DFT results

Task: estimate the optB86b-vdW result for trigonal BeCdSSe (P3m1) (ε_biax = -2.25% in the (0001) plane, all other strains zero).
Answer: calculated direct band gap 0.776 eV

When SiC (cubic, F-43m) at ambient pressure is measured, the smallest direct gap is 6.0 eV (300 K).
Task: estimate the PBE result for 2H-silicon carbide (P6_3mc) (at 2 GPa).
Answer: calculated direct band gap 3.959 eV

In the lab, unstrained AlAs (F-43m) shows a smallest direct gap of 3.1 eV.
Task: estimate the revPBE+D3(BJ) result for zinc-blende aluminum arsenide (F-43m) (uniaxially strained by -1.5% along [110]).
Answer: calculated direct band gap 2.082 eV

Task: estimate the PBEsol result for trigonal SrGaSnH (P3m1).
Answer: calculated direct band gap 0.606 eV